[r2SCAN meta-GGA] MgAl2O4 [P3m1], (11-20)-oriented surface, outermost layer a half-occupied layer of AlO2, subsurface MgAlO2, from the bulk band edges: valence band maximum below the vacuum level = 7.38 eV
[HSE06 hybrid DFT] SnO, F migration by the interstitial mechanism, tetragonal, charge -1 (remark: this method missed its lab check): ΔEm for migration in the (0 0 1) plane = 0.12 eV